Calculated properties

Compound & Symmetry & Method & Result \\
\hline
Bi$_2$Pd$_9$Y & P4/mmm, no. 123 & r²SCAN & shortest Pd–Pd bond length 2.86 Å; closest Pd–Bi contact distance 2.88 Å; closest Y–Pd contact distance 2.90 Å \\
Al$_7$CdBa$_2$ & P$\bar{4}$m2, no. 115 & r²SCAN & shortest Al–Al bond length 2.70 Å; closest Cd–Al contact distance 2.76 Å; closest Ba–Al contact distance 3.50 Å \\
Mn4Pd4Pt5 & I4/m & r²SCAN & closest Mn–Pt contact distance 2.70 Å; closest Mn–Pd contact distance 2.71 Å \\
IrCsCl$_6$ & R$\bar{3}$m, no. 166 & r2SCAN+rVV10 & closest Ir–Cl contact distance 2.30 Å; closest Cs–Cl contact distance 3.73 Å \\
Bi$_2$Cs$_3$ & C2/c, no. 15 & r2SCAN+rVV10 & shortest Bi–Bi bond length 2.95 Å; closest Cs–Bi contact distance 3.85 Å; shortest Cs–Cs bond length 4.04 Å \\
Cd3IO6 & R-3 & r²SCAN & closest I–O contact distance 1.90 Å; closest Cd–O contact distance 2.19 Å \\
Bi$_2$AlTi$_6$ & P$\bar{6}$2m, no. 189 & r²SCAN & closest Ti–Al contact distance 2.55 Å; closest Ti–Bi contact distance 2.84 Å \\
VLiF$_4$ & P2$_1$/c, no. 14 & r2SCAN+U & closest V–F contact distance 1.88 Å; closest Li–F contact distance 2.03 Å \\